First-principles data

* amorphous indium gallium zinc oxide with an atomic ratio of In:Ga:Zn = 3:1:1, H atom (neighbours Ga at 1.66 Å (which has 4 O), In at 2.03 Å (4 O), In at 2.37 Å (5 O); nearest O at 2.18 and 2.44 Å) at an O vacancy with one H 2.8 Å away (charge -1; as H on metal; the missing O was bonded to 3 In and 1 Ga; the metals nearest to the vacant site are Ga at 1.4 Å, In at 2.0 Å, In at 2.5 Å, In at 3.6 Å and Ga at 3.9 Å): HSE06 on r²SCAN geometries (remark: such values missed their lab check, which had only other elements; a learned potential made the glass; metals trap two of the electrons, and in HSE06 such forms are almost never as stable as charge +1) quadrupole coupling C_Q of ²H 0.044 MHz, field-gradient asymmetry η 0.47
* amorphous In-Zn mixed oxide with a molar In-to-Zn ratio of 2:1, H atom (of a hydroxyl; nearest O at 0.982 and 1.99 Å; its O has Zn at 2.09 Å (which has 3 O), In at 2.33 Å (6 O), In at 2.35 Å (6 O)) at interstitial H (charge -1; as a hydroxyl; nearest metals Zn at 2.4 Å, Zn at 2.6 Å, In at 2.7 Å, In at 2.8 Å and In at 2.8 Å): HSE06 on r²SCAN geometries (remark: such values missed their lab check, which had only other elements; a learned potential made the glass; it may ionize in a larger cell; metals trap two of the electrons, and in HSE06 such forms are almost never as stable as charge +1) quadrupole coupling C_Q of ²H 0.245 MHz, field-gradient asymmetry η 0.03
* amorphous In-Ga-Zn oxide (In:Ga:Zn = 2:3:1), H atom (neighbours Ga at 1.58 Å (which has 4 O); nearest O at 2.49 and 2.52 Å; H at 2.03 Å) at an O vacancy holding two H (charge 0; as two H on metals; the missing O was bonded to 1 In, 2 Ga and 1 Zn; nearest metals Ga at 2.0 Å, Ga at 2.2 Å, In at 2.3 Å, Zn at 2.8 Å and Ga at 3.4 Å): r2SCAN (remark: such values missed their lab check, which had only other elements; a learned potential made the glass) quadrupole coupling C_Q of ²H 0.072 MHz, field-gradient asymmetry η 0.04
* amorphous In-Zn mixed oxide with a molar In-to-Zn ratio of 5:1, H atom (neighbours In at 1.87 Å (which has 4 O), In at 1.99 Å (5 O); nearest O at 2.69 and 2.72 Å) at interstitial H (charge -1; as H on metal; nearest metals In at 1.9 Å, In at 2.0 Å, Zn at 2.7 Å, In at 3.2 Å and In at 3.4 Å): LAK on r²SCAN geometries (remark: such values missed their lab check, which had only other elements; a learned potential made the glass; usually not the lowest form at this charge) quadrupole coupling C_Q of ²H 0.035 MHz, field-gradient asymmetry η 0.76
* InGaZnO4 (amorphous), H atom (neighbours Ga at 1.56 Å (which has 3 O); nearest O at 2.62 and 2.65 Å) at an O vacancy holding one H (charge -1; as H on metal; the missing O was bonded to 1 In, 2 Ga and 1 Zn; nearest metals Ga at 1.5 Å, Zn at 1.7 Å, In at 2.4 Å, Ga at 2.5 Å and Ga at 2.9 Å): LAK on r²SCAN geometries (remark: such values missed their lab check, which had only other elements; a learned potential made the glass; it may ionize in a larger cell; metals trap two of the electrons, and in HSE06 such forms are almost never as stable as charge +1) quadrupole coupling C_Q of ²H 0.079 MHz, field-gradient asymmetry η 0.04
* amorphous indium gallium zinc oxide with an atomic ratio of In:Ga:Zn = 4:2:3, H atom (neighbours Ga at 1.57 Å (which has 3 O), Zn at 2.13 Å (3 O); nearest O at 2.52 and 2.53 Å) at an O vacancy with one H 2.7 Å away (charge -1; as H on metal; the missing O was bonded to 1 In, 1 Ga and 1 Zn; the metals nearest to the vacant site are Zn at 1.8 Å, In at 1.8 Å, In at 2.8 Å, In at 2.9 Å and Ga at 3.1 Å): r2SCAN (remark: such values missed their lab check, which had only other elements; a learned potential made the glass; metals trap two of the electrons, and in HSE06 such forms are almost never as stable as charge +1) quadrupole coupling C_Q of ²H 0.073 MHz, field-gradient asymmetry η 0.12
* amorphous indium gallium zinc oxide with an atomic ratio of In:Ga:Zn = 3:2:1, H atom (neighbours In at 1.87 Å (which has 5 O), In at 2.01 Å (5 O); nearest O at 2.58 and 2.68 Å) at an O vacancy holding one H (charge -1; as H on metal; the missing O was bonded to 3 In; nearest metals In at 1.9 Å, In at 2.0 Å, In at 2.4 Å, In at 3.0 Å and Ga at 3.5 Å): HSE06 on r²SCAN geometries (remark: such values missed their lab check, which had only other elements; a learned potential made the glass; metals trap two of the electrons, and in HSE06 such forms are almost never as stable as charge +1) quadrupole coupling C_Q of ²H 0.037 MHz, field-gradient asymmetry η 0.79
* amorphous indium gallium zinc oxide with an atomic ratio of In:Ga:Zn = 1:2:1, H atom (of a hydroxyl; nearest O at 0.976 and 2.12 Å; its O has Ga at 1.89 Å (which has 5 O), Zn at 2.00 Å (4 O)) at interstitial H (charge +1; as a hydroxyl; nearest metals Ga at 2.4 Å, Zn at 2.6 Å, Ga at 2.7 Å, Ga at 3.3 Å and In at 3.4 Å): HSE06 on r²SCAN geometries (remark: such values missed their lab check, which had only other elements; a learned potential made the glass) quadrupole coupling C_Q of ²H 0.264 MHz, field-gradient asymmetry η 0.04